At the revTPSS level, PbLi2GeSe4(100) surface (space group I-42m, #121) (10.3 Å film) (remark: doubtful: it includes the strain energy of another functional's geometry) shows a surface formation energy of 0.31 J m⁻². According to TM, InAu5Mn (space group P4/mmm, #123) has a near-Fermi-level density of states (DOS, window half-width ≈ 0.4 eV) of 0.436 states/eV per atom, a spin polarisation near the Fermi level of -22.82 % and a maximum site-projected spin moment of 4.141 μ_B. According to DFT-PBEsol, Cu2PtCo (space group P4mm, #99) has an E_f of 0.00 eV atom⁻¹. At the rVV10 level, In2AlCu3Se6 (space group C2, #5) shows an E_f of -0.32 eV atom⁻¹. At the DFT-HSE06 level, GaAuPdPt (space group P4mm, #99) shows a near-Fermi-level density of states (DOS, window half-width ≈ 0.4 eV) of 0.209 states/eV per atom. According to DFT-r2SCAN, Pt2LaGe(100) surface (space group Pnma, #62) (3.8 Å film) (remark: doubtful) has a near-Fermi-level density of states (DOS, window half-width ≈ 0.2 eV) of 0.526 states/eV per atom. At the SCAN+rVV10 level, a neutral P vacancy (VP) (site 1 of 2) in Ga4NP2As (space group Pm, #6) (32-atom cell, from the pure elements) (remark: doubtful: it includes the strain energy of another functional's geometry) shows a formation energy of 2.91 eV. At the SCAN level, IrRbTe2(11-20) surface (space group R-3m, #166) (10.3 Å film) shows an electron affinity (EA) of 3.05 eV. According to r²SCAN+rVV10, Ag substituting for Zn (site 3 of 3) in Cd3Zn3S4Te2 (space group P3m1) (1 in 12) (remark: doubtful: the moment doesn't fit the electron count, so bands are partly filled on this k-mesh) has a total magnetic moment per cell of 0.556 μ_B and a maximum site-projected spin moment of 0.093 μ_B. According to DFT-r2SCAN, a S-on-As substitution (SAs) in ordered In0.25Ga0.75P0.5As0.5 (space group Amm2, #38) (1 in 8) has a ΔE_sub of 0.37 eV. At the SCAN level, a N-on-O substitution (NO) in AlSr3O (space group Pm-3m, #221) (1 in 8) (remark: doubtful: it includes the strain energy of another functional's geometry) shows a ΔE_sub of 4.23 eV. At the DFT-PBEsol level, Cd substituting for In (site 2 of 2) in InGaSb2 (space group R3m) (1 in 8) shows a ΔE_sub of 0.35 eV. According to DFT-PBEsol, Co2ZrMg(110) surface (space group Fm-3m, #225) (6.5 Å film) has a near-Fermi-level density of states (DOS, window half-width ≈ 0.2 eV) of 0.840 states/eV per atom. At the DFT-HSE06 level, a Ta-on-Hf substitution (TaHf) in Zr3Hf2Sb3 (space group P6_3/mcm, #193) (1 in 8) shows a ΔE_sub of 0.67 eV. According to BEEF-vdW, GaRh3(311) surface (space group Pm-3m, #221) (11.4 Å film) has a near-Fermi-level density of states (DOS, window half-width ≈ 0.2 eV) of 1.274 states/eV per atom. According to MS-PBEl, a slab model of the (11-20) surface of Ga4BP4Sb (about 8 Å thick (on the ordered crystal's own axes), with As for the outermost P) has an electron affinity (EA) of 4.13 eV. At the HSE06+D3(BJ) level, ordered Rb0.5K0.5Br0.5I0.5(110) surface (space group P4/mmm, #123) (3.5 Å film) shows an electron affinity (EA) of 1.43 eV. At the r²SCAN+SOC level, Ag2RhMg3(101) surface (space group P4/mmm, #123) (9.1 Å film) shows a near-Fermi-level density of states (DOS, window half-width ≈ 0.2 eV) of 0.344 states/eV per atom. According to DFT-r2SCAN, CuGa2S3I (space group P1) has a calculated electronic band gap of 1.16 eV. At the MACE-MPA-0 (machine-learned potential) level, the (100) surface of CoGa2 (space group I4/mmm) (5.9 Å film) shows a surface formation energy of 1.15 J m⁻². At the DFT-r2SCAN level, a Ba-on-Sr substitution (BaSr) (14-fold site) in PdSr3 (space group Cmcm, #63) (1 in 18) shows a near-Fermi-level density of states (DOS, window half-width ≈ 0.4 eV) of 0.695 states/eV per atom. According to rVV10, a two-dimensional (2D) nanosheet of BaSeS (space group Cmcm, #63) (3 layers) has an ionization potential (IP) of 4.66 eV. According to WC, a neutral Na vacancy (Vac_Na) (site 2 of 3) in VNa3Br6 (space group C2, #5) (30-atom cell) has a total magnetic moment per cell of 5 μ_B and a maximum site-projected spin moment of 1.718 μ_B. According to TM, a slab model of the (100) surface of NbNaK2Se4 (about 12 Å thick (on the ordered crystal's own axes), with S for the outermost Se) (remark: doubtful: the cell isn't fully relaxed) has an electron affinity (EA) of 3.70 eV.